Compound	Space group	Case	Functional	Remark	Surface energy γ [J/m²]
La$_4$YSe$_5$	I4/m	(001) facet, t$_{film}$ = 9.0 Å	r2SCAN meta-GGA	-	0.5
clinopyroxene MnGeO$_3$	-	(001) facet, t$_{film}$ = 10.3 Å	rigid-ion Morse (force field)	not the ground state	1.4
TaMo$_2$Si$_6$	C2/m	(100) facet, t$_{film}$ = 17.8 Å	GGA-PBEsol	-	2.7
Hf$_2$Ta$_3$	C2/m	(001) facet, t$_{film}$ = 11.6 Å	PET-OMat-S (machine-learned potential)	-	2.0
RuAl$_6$Si$_2$	P$\bar{6}$2m	(10$\bar{1}$0) facet, t$_{film}$ = 17.5 Å	HSE06 hybrid DFT	doubtful: it includes the strain energy of another functional's geometry	0.8
Au$_3$CuIn$_2$Sn$_6$	P$\bar{3}$m1	(10$\bar{1}$0) facet, t$_{film}$ = 11.4 Å	rev-vdW-DF2	doubtful: it includes the strain energy of another functional's geometry	0.6
Mg$_2$CdHgTe$_4$	P3m1	(11$\bar{2}$0) facet, t$_{film}$ = 9.2 Å	GGA-PBEsol	-	0.3
ZrNi2Ge3	I4/mmm	(101) surface, 7.7 Å film	GGA-PBEsol	-	1.7
BaRh$_2$Zn	R3m	(11$\bar{2}$0) facet, t$_{film}$ = 6.6 Å	r2SCAN+SOC	-	1.2
IrTe$_5$	C2/m	(010) facet, t$_{film}$ = 4.1 Å	PET-OMat-S (machine-learned potential)	-	0.3
Ti$_4$FeNi	P4/mmm	(110) facet, t$_{film}$ = 8.4 Å	r2SCAN meta-GGA	-	2.1
Sr$_2$AgZn	P4/mmm	(110) facet, t$_{film}$ = 8.2 Å	DFT-LDA	-	0.9
U2Rh2In	P4/mbm	(100) surface, 7.5 Å film	MACE-MPA-0 (machine-learned potential)	-	1.5
Cs$_2$RbMnO$_4$	Imm2	(100) facet, t$_{film}$ = 9.4 Å	r2SCAN meta-GGA	-	0.4
Li$_2$BrI	I$\bar{4}$2d	(110) facet, t$_{film}$ = 8.6 Å	GGA-PBEsol	-	0.2
LaHfRh$_2$	P4/mmm	(110) facet, t$_{film}$ = 6.9 Å	HSEsol	doubtful: it includes the strain energy of another functional's geometry	1.3
Mn$_5$FeCo$_6$	Cmmm	(010) facet, t$_{film}$ = 11.9 Å	HSE06 hybrid DFT	doubtful: it includes the strain energy of another functional's geometry	1.3
ZrTaCoSi$_2$	I$\bar{4}$m2	(100) facet, t$_{film}$ = 7.5 Å	HSE06 hybrid DFT	doubtful: it includes the strain energy of another functional's geometry	2.3
BaAl$_2$Te$_4$	P4/nbm	(101) facet, t$_{film}$ = 10.5 Å	N12	doubtful: it includes the strain energy of another functional's geometry	0.4
Pd$_8$Cu	I4/mmm	(110) facet, t$_{film}$ = 17.3 Å	r2SCAN meta-GGA	-	1.7
MgNi6Ge6	P6/mmm	(10-11) surface, 3.8 Å film	r2SCAN+rVV10	-	1.4
Ti$_3$Mo$_3$Ge$_2$Si	P$\bar{6}$2m	(10$\bar{1}$0) facet, t$_{film}$ = 6.0 Å	r2SCAN meta-GGA	-	2.2
YAu$_3$	Pmmn	(001) facet, t$_{film}$ = 15.3 Å	r2SCAN meta-GGA	-	1.3
TiNb$_2$Mo	Fm$\bar{3}$m	(110) facet, t$_{film}$ = 9.1 Å	DFT-LDA	doubtful: it includes the strain energy of another functional's geometry	2.4